First-principles data

optB88-vdW//rev-vdW-DF2 predicts that an adlayer of Me-amd on Si-terminated CoSi2(111) (1.49 nm² cell, Me-amd: N,N'-dimethylacetamidinate) (remark: not checked against measurements; the surface itself rearranges; the thin slab's top layer has slid) has an integral formation energy per adsorbate at 4.0 nm⁻² coverage, vs. CH4(g), NH3(g) and H2(g) of 3.54 eV.
optB88-vdW//rev-vdW-DF2 gives an adlayer of N(CH3)2 on Sc/Si-terminated ScSi(010) (axes c < a < b) (1.16 nm² cell) (remark: not checked against measurements) an integral formation energy per adsorbate at 0.9 nm⁻² coverage, vs. CH4(g), NH3(g) and H2(g) of 0.58 eV, an integral formation energy per adsorbate at 1.7 nm⁻² coverage, vs. CH4(g), NH3(g) and H2(g) of 0.56 eV, an integral formation energy per adsorbate at 2.6 nm⁻² coverage, vs. CH4(g), NH3(g) and H2(g) of 0.56 eV, an integral formation energy per adsorbate at 3.4 nm⁻² coverage, vs. CH4(g), NH3(g) and H2(g) of 0.54 eV and an integral formation energy per adsorbate at 5.2 nm⁻² coverage, vs. CH4(g), NH3(g) and H2(g) of 0.65 eV.
rev-vdW-DF2 gives OH adsorbed on Ir(111) (1.03 nm² cell) (remark: a forced packing, past saturation) a mean formation energy per adsorbate at 16.5 per nm², against H2O(g) and H2(g) of 0.17 eV.
r²SCAN+rVV10//rev-vdW-DF2 gives a β-Mo2N(001) slab with a layer of F adatoms on its Mo/N-terminated surface (1.08 nm² cell) (remark: not checked against measurements; lies above a mixture of thinner and denser layers in rev-vdW-DF2) an average formation energy per adsorbate with respect to F2 gas, 7.4 adsorbates/nm² of -4.22 eV.
RPBE//rev-vdW-DF2 predicts that P/NiAl(110) adlayer system with atomic P on the mixed Al/Ni termination (0.94 nm² cell) (remark: not checked against measurements) has a mean formation energy per adsorbate at 14.9 per nm², against PH3(g) and H2(g) of -0.12 eV and a mean formation energy per adsorbate at 17.0 per nm², against PH3(g) and H2(g) of -0.07 eV.
optB88-vdW//rev-vdW-DF2 gives an adlayer of atomic N on Si-terminated Mo5Si3(110) (1.01 nm² cell) (remark: not checked against measurements; lies above a mixture of thinner and denser layers in rev-vdW-DF2) an average formation energy per adsorbate with respect to N2 gas, 4.0 adsorbates/nm² of -0.76 eV, an average formation energy per adsorbate with respect to N2 gas, 6.0 adsorbates/nm² of -0.64 eV and an average formation energy per adsorbate with respect to N2 gas, 8.0 adsorbates/nm² of -0.58 eV.
optB88-vdW//rev-vdW-DF2 predicts that an adlayer of NiCp on Ni(111) (0.85 nm² cell) (remark: not checked against measurements) has an average formation energy per adsorbate at a coverage of 1.2 nm⁻², relative to bulk Ni and gas-phase CH4 and H2 of 5.14 eV, an average formation energy per adsorbate at a coverage of 2.4 nm⁻², relative to bulk Ni and gas-phase CH4 and H2 of 5.20 eV, an average formation energy per adsorbate at a coverage of 3.5 nm⁻², relative to bulk Ni and gas-phase CH4 and H2 of 5.20 eV and an average formation energy per adsorbate at a coverage of 4.7 nm⁻², relative to bulk Ni and gas-phase CH4 and H2 of 5.54 eV.
RPBE//rev-vdW-DF2 predicts that an adlayer of HfCp on Si-terminated HfSi(210) (axes b < c < a) (1.07 nm² cell) (remark: not checked against measurements; a forced packing, past saturation) has an average formation energy per adsorbate at a coverage of 5.6 nm⁻², relative to bulk Hf and gas-phase CH4 and H2 of 7.25 eV.
RPBE//rev-vdW-DF2 predicts that OH adsorbed on Ni/Si-terminated NiSi(111) (1.16 nm² cell) (remark: not checked against measurements; the surface itself rearranges) has a mean formation energy per adsorbate at 12.1 per nm², against H2O(g) and H2(g) of -0.57 eV.
r²SCAN+rVV10//rev-vdW-DF2 gives atomic W overlayer on the Si-terminated (112) plane of WSi2 with tetragonal crystal structure (1.24 nm² cell) (remark: not checked against measurements; the surface itself rearranges; lies above a mixture of thinner and denser layers in rev-vdW-DF2; may be far too high, as forms that rebuild the surface were set aside) an E_f per adsorbate at 9.6 nm⁻² (average, referenced to bulk W) of 1.02 eV.
rev-vdW-DF2 predicts that the CH overlayer on C54 TiSi2(131) (mixed Si/Ti termination, a < b < c) (1.11 nm² cell) (remark: not checked against measurements) has a mean formation energy per adsorbate at 0.9 per nm², against CH4(g) and H2(g) of 0.79 eV, a mean formation energy per adsorbate at 3.6 per nm², against CH4(g) and H2(g) of 0.85 eV, a mean formation energy per adsorbate at 5.4 per nm², against CH4(g) and H2(g) of 0.91 eV, a mean formation energy per adsorbate at 7.2 per nm², against CH4(g) and H2(g) of 0.98 eV and a mean formation energy per adsorbate at 9.0 per nm², against CH4(g) and H2(g) of 1.10 eV.
r²SCAN+rVV10//rev-vdW-DF2 gives the Si-terminated PtSi(011) surface with adsorbed I atoms (lattice axes b < a < c) (1.58 nm² cell) (remark: not checked against measurements; lies above a mixture of thinner and denser layers in rev-vdW-DF2) an average formation energy per adsorbate with respect to I2 gas, 8.9 adsorbates/nm² of -1.01 eV.
rev-vdW-DF2 predicts that (CH3)3CN/TaSi2(10-12) adlayer system with Si termination (2.04 nm² cell) (remark: not checked against measurements) has an integral formation energy per adsorbate at 3.9 nm⁻² coverage, vs. CH4(g), NH3(g) and H2(g) of 2.15 eV.
RPBE//rev-vdW-DF2 predicts that NH2/Al3Ta(110) adlayer system with Al termination (1.4 nm² cell) (remark: not checked against measurements; the surface itself rearranges) has a mean formation energy per adsorbate at 8.6 per nm², against NH3(g) and H2(g) of -0.40 eV, a mean formation energy per adsorbate at 11.5 per nm², against NH3(g) and H2(g) of -0.26 eV and a mean formation energy per adsorbate at 12.9 per nm², against NH3(g) and H2(g) of -0.16 eV.
RPBE//rev-vdW-DF2 predicts that Br/Mo(111) adlayer system with atomic Br (1.2 nm² cell) (remark: the surface itself rearranges; at best metastable in rev-vdW-DF2) has an average formation energy per adsorbate with respect to Br2 gas, 11.6 adsorbates/nm² of -1.26 eV.
RPBE//rev-vdW-DF2 predicts that atomic Mo overlayer on the Si-terminated (112) plane of MoSi2 with tetragonal crystal structure (1.24 nm² cell) (remark: not checked against measurements; the surface itself rearranges; at best metastable in rev-vdW-DF2; lies above a mixture of thinner and denser layers in rev-vdW-DF2) has an E_f per adsorbate at 9.7 nm⁻² (average, referenced to bulk Mo) of 0.53 eV.